Formula & Symmetry & Method & Remark & E_form [eV/atom] \\
\hline
ordered AlSb0.2As0.8 & Immm, no. 71 & AM05 & doubtful: it includes the strain energy of another functional's geometry & -0.14 \\